Calculated properties

r2SCAN meta-GGA run on Sc8AsPS4 [Amm2] (remark: doubtful: the cell and its end members may not have kept one structure) finished: formation energy referenced to the Cmcm phases of Sc4AsS2 and Sc4PS2 = -1.015 meV atom⁻¹